DFT results

Crystal, Symmetry, Case, Method, Remark, Specific surface energy [J/m2], measured
wurtzite boron nitride (101̄0) surface, -, 4.4 Å thick film, non-SCC DFTB+LJ (tight binding), -, -1.2, -
ordered Ga₀.₅Al₀.₅As₀.₅Sb₀.₅ (112̄0) surface, R3m, 8.4 Å thick film, PBEsol, -, 0.6, -
CoNiSi₄ (112̄0) surface, R3̄m, 7.5 Å thick film, AM05, doubtful: it includes the strain energy of another functional's geometry, 1.8, -
PtPdSi₂ (010) surface, Pmc2₁, 12.0 Å thick film, PBEsol, -, 2.2, -
chalcostibite copper antimony disulfide (100) surface, -, 6.0 Å thick film, LDA+U, doubtful: it includes the strain energy of another functional's geometry, 0.6, -
zirconium carbosulfide MAX phase (112̄0) surface, -, 6.8 Å thick film, LDA, doubtful: it includes the strain energy of another functional's geometry, 2.7, -
Ni₂Al₅ (112̄0) surface, R3̄m, 7.0 Å thick film, revPBE, doubtful: it includes the strain energy of another functional's geometry, 1.4, -
ordered Hf₀.₅Ti₀.₅Si₂ (010) surface, Amm2, 7.2 Å thick film, SevenNet-l3i5 (machine-learned potential), -, 2.0, -
orthorhombic TiNiSi, Pnma, "(100) surface, 12.2 Å film", PBE, doubtful: it includes the strain energy of another functional's geometry, 2.7, -
PtAl (110) surface, P4/mmm, 6.8 Å thick film, PBE, -, 0.9, -
RuCo₂ (0001) surface, P3̄m1, 6.1 Å thick film, SevenNet-l3i5 (machine-learned potential), not the ground state, 3.9, -
ω-titanium (101̄0) surface, -, 16.7 Å thick film, LDA, -, 2.4, Ti (P63/mmc): mean surface energy = 1.7 J/m²
L10 NiAu (110) surface, -, 6.3 Å thick film, PBE, -, 1.3, -
aluminum niobate (100) surface, P2₁, 9.7 Å thick film, PBEsol, -, 1.3, -
ordered Hf₀.₂Zr₀.₈Se₂ (101̄1) surface, R3̄m, 8.5 Å thick film, PBEsol, -, 0.2, -
lithium cobalt phosphate (100) surface, I4̄, 9.5 Å thick film, PET-OMat-S (machine-learned potential), -, 0.6, -
Hf₂W₂N₅ (010) surface, C2/m, 8.5 Å thick film, rev-vdW-DF2, doubtful: it includes the strain energy of another functional's geometry, 1.7, -
TaNbN2, Imm2, "(100) surface, 7.2 Å film", PBE, doubtful: it includes the strain energy of another functional's geometry, 3.3, -
LaSb2, Cmce, "(110) surface, 6.7 Å film", PBEsol, doubtful: it includes the strain energy of another functional's geometry, 0.8, -
rock-salt tin selenide (110) surface, -, 6.3 Å thick film, SevenNet-l3i5 (machine-learned potential), -, 0.4, -
SbTe₂I (001) surface, Pmma, 11.3 Å thick film, PBEsol, -, 0.2, -
ThCr2Si2-type BaCo₂As₂ (101) surface, I4/mmm, 11.4 Å thick film, PBE, -, 0.8, -
iron (111) surface, Fm3̄m, 9.8 Å thick film, PBE, doubtful, 2.7, Fe (phase not stated): mean surface energy = 1.95 J/m² (crystal-vapor)
PdNiGeSi, Pmm2, "(110) surface, 9.3 Å film", PBEsol, -, 0.9, -
orthorhombic nickel germanide (010) surface, Pnma, 7.0 Å thick film, revPBE, doubtful: it includes the strain energy of another functional's geometry, 1.3, -
nickel monosilicide (001) surface, Pmmn, 4.7 Å thick film, r²SCAN, -, 1.8, -
molybdenum phosphide (112̄0) surface, P6̄m2, 4.8 Å thick film, PBEsol, -, 2.6, -
GeSe2, I-42d, "(110) surface, 8.5 Å film", PET-MAD-S 1.6 (machine-learned potential), -, 0.5, -
alpha-PbF2, Pnma, "(001) surface, 15.7 Å film", AM05, -, 0.2, -
SnPtTe4, C2/m, "(100) surface, 10.9 Å film", PET-OMat-S (machine-learned potential), -, 0.0, -
Cs₃HBr₂ (112̄0) surface, P6̄m2, 4.9 Å thick film, PET-OMat-S (machine-learned potential), -, 0.1, -
niobium monosulfide (112̄0) surface, P6̄m2, 6.5 Å thick film, WC, doubtful: it includes the strain energy of another functional's geometry, 1.5, -